Simulation summary

Task: estimate the HSE12 result for ZrHf2Se (space group Cmcm).
Answer: computed band gap 0.00 eV